Computed values

Cs3KMn2Br8 (P-3m1) by r2SCAN+U+rVV10 -> electrons per atom (filled shells, Cs 5p) 6.0, band centre from the valence band top (filled shells, Cs 5p) -7.09 eV, electrons per atom (filled shells, K 3p) 6.0, band centre from the valence band top (filled shells, K 3p) -12.15 eV, electrons per atom (filled shells, Mn 3d) 5.2, band centre from the valence band top (filled shells, Mn 3d) -2.73 eV
VMoCr2 (Fm-3m) by DFT (r2SCAN) -> states at the Fermi level 0.44 per eV per atom
Ag2BeSnTe4 (I-42m) by r2SCAN+rVV10 -> electrons per atom (filled shells, Ag 4d) 9.9, band centre from the Fermi level (filled shells, Ag 4d) -4.17 eV, electrons per atom (filled shells, Sn 5s) 1.4, band centre from the Fermi level (filled shells, Sn 5s) -8.32 eV, electrons per atom (filled shells, Sn 5p) 2.2, electrons per atom (filled shells, Te 5s) 1.7
BaBr2·H2O (Pnma) by DFT (r2SCAN) -> bulk over shear modulus 2.60, longitudinal sound speed 3.10 km/s, transverse sound speed 1.57 km/s, mean sound speed 1.76 km/s, Debye temperature 189 K, minimum lattice thermal conductivity 0.45 W/(m K)